DFT results

Formula; Case; Functional; Remark; Base-10 logarithm of the oxidized-Cu-to-SiO2 uptake rate ratio at 150 °C; Base-10 logarithm of the oxidized-Cu-to-SiO2 uptake rate ratio at 250 °C; Base-10 logarithm of the oxidized-Cu-to-SiO2 uptake rate ratio at 350 °C
Cu2O(100) model of Cu native oxide with 5.6 bridging OH nm⁻² compared with amorphous SiO2 with 4.1 OH nm⁻²; initial uptake of bis(cyclopentadienyl)cobalt with no inhibitor, 10 Pa precursor partial pressure; transition-state theory on optB88-vdW//r2SCAN+rVV10 (no better than guessing on published processes); "r2SCAN+rVV10 missed its lab check on sticking probabilities; first steps on ideal surfaces, not a film's selectivity; one patch of a glass that a learned potential made; the slab has a lower form; this approach missed its lab check on selectivity"; -3.5; -4.0; -4.3